Compound  Case  Functional  Remark  Log10 of the uptake rate on Mo(110) over that on nitrided HfO2 (250 °C)  Log10 of the uptake rate on Mo(110) over that on nitrided HfO2 (400 °C)
bare Mo(110) versus aminated monoclinic HfO2(001), with 3.8 bridging NH2 and 3.8 bridging OH per nm²  initial uptake of MoF6 with no inhibitor, precursor at 10 Pa  transition-state theory on r²SCAN+rVV10 (no better than guessing on published processes)  this method missed its lab check on sticking probabilities; first steps on ideal surfaces, not a film's selectivity; the slab has a lower form; this approach missed its lab check on selectivity; uptake on Mo(110) may be too high  0.0  0.6